Computed values

| Crystal | Space group | System | Functional | Remark | Result |
|---|---|---|---|---|---|
| HF-induced Ge-Ge bond breaking in GeH2F-GeH3 (a germanium cluster model) in water | - | microsolvated by 3 extra waters, 1 mol/L etchant, associative route | ωB97M-V/SMD//B3LYP-D4 | this method missed its lab check | Gibbs energy of the reactant complex relative to the separated reactants (25 °C) 26.3 kJ/mol; Gibbs energy of the intermediate relative to the separated reactants (adduct, 25 °C) 46.3 kJ/mol; Gibbs energy of the second transition state relative to the separated reactants (Ge-Ge breaks and H transfer, 25 °C) 138.1 kJ/mol; Gibbs energy of the product complex relative to the separated reactants (25 °C) 10.3 kJ/mol |
| SrTiO3 (perovskite, 4 f.u. cell, 1 Hf in place of Ti) | - | P1 phase, (111) thin film with 0% in-plane biaxial strain, axes apc ≤ bpc ≤ cpc | PBEsol on r2SCAN+rVV10 geometries | not checked against measurements; for one orientation of the dopants | mean Born effective charge of Ti along a 6.67 e; mean Born effective charge of Ti along b 6.68 e; mean Born effective charge of Ti along c 6.32 e; mean Born effective charge of O along a -3.04 e; mean Born effective charge of O along b -3.04 e; mean Born effective charge of O along c -2.99 e |
| Ga6 La1 | #125 | at the r2SCAN equilibrium geometry | PBEsol | - | ballistic conductance per area (across the (001) plane) 0.192 ×10¹⁵ S/m²; ballistic conductance per area (across the (100) plane) 0.297 ×10¹⁵ S/m²; ballistic conductance per area (across the (110) plane) 0.325 ×10¹⁵ S/m²; ballistic conductance per area (across the (101) plane) 0.271 ×10¹⁵ S/m²; ballistic conductance per area (across the (111) plane) 0.299 ×10¹⁵ S/m² |
| clean surface of amorphous HfO2 | - | reaction Hf* + 2 Al(CH3)3(g) → [2 Al in Hf's place, with 2 CH3 adsorbed]* + Hf(CH3)4(g) at a top Hf atom (originally bonded to 5 O), 1.19 nm² surface cell | ωB97M-V//r2SCAN+rVV10 | not checked against measurements; one patch of a glass that a learned potential made; the new atom lies far from the old one's site | reaction energy of the conversion -1.18 eV |